Calculated properties

| Crystal | Case | Functional | Remark | (+4/+2) charge transition level above the a-InGaZnO4 VBM [eV] | (+2/0) charge transition level above the a-InGaZnO4 VBM [eV] |
|---|---|---|---|---|---|
| O vacancy with 2 N replacing 2 neighboring O near the a-SiO2/a-InGaZnO4 interface (model 2) | 0.5 Å into the amorphous InGaZnO4 from interface 2 | r2SCAN meta-GGA | one site in one model; the glass itself may hold the carrier; the defect moves or rebonds away from this site; includes a wider rearrangement of the stack; an unsure charge correction; the same calculation in HSE06 missed its lab check | 0.78 | 0.88 |